According to PBEsol, Mg1 Sr4 Te5 [R-3m, #166] (at the lattice parameters of Ca4MgTe5) has a calculated energy gap of 1.1 eV.
According to MACE-MPA-0 (machine-learned potential), Ca1 Mg1 Se2 [P4/mmm, #123] has a B0 of 53 GPa.
According to MS-B86bl, WTiGeSi3 [P4/mmm] has a calculated energy gap of 0.0 eV.
At the GFN1-xTB (tight binding) level, Mo1 Nb1 S3 Se1 [P3m1, #156] (uniaxial [11-20] strain of +1.5%, laterally clamped) (remark: doubtful: it relaxed to a cell whose proportions differ from the given one's by over 8%; without LO-TO splitting) shows an ω_max(Γ) of 362 cm⁻¹.
At the HSE06 level, Mg2 Pt1 Zn1 [P4/mmm, #123] shows an average volume per atom of 16 A^3/atom.
At the PBEsol0+SOC level, fergusonite lutetium niobate [C2/c, #15] (under biaxial strain of +2% in the (001) plane) shows a calculated minimum direct energy gap of 6.174 eV, an E(ε) − E(0) of 6.569 meV/atom and a mean in-plane normal stress in the tension-positive convention of 4.227 GPa.
According to HSE06, Cr3Ge [Pm-3n] has a near-Fermi-level density of states (DOS, window half-width ≈ 0.2 eV) of 0.535 states/eV per atom.
According to LDA, wurtzite gallium phosphide (uniaxial [11-20] strain of +1.6%, laterally clamped) has an E(ε) − E(0) of 2.531 meV/atom and a uniaxial stress (+ tensile, − compressive) of 2.590 GPa.